Calculated properties

With DFT-r2SCAN, we obtain for interstitial B at the Al-terminated θ-CuAl2(001)/N-terminated WC-type TaN(0001) coincidence interface (1 solute per 1.08 nm², 3:15 surface unit cell match, twist angle 15°, TaN strain 0.1% and -3.7%) (remark: not checked against measurements; an idealized interface, with no sites tried inside the TaN; may depend strongly on the coverage; the conductor would break within itself first; the fracture surfaces are metastable) a free-surface segregation energy from an interstitial site in bulk CuAl2 (negative if bound) (solute on the TaN fracture surface) of -2.97 eV.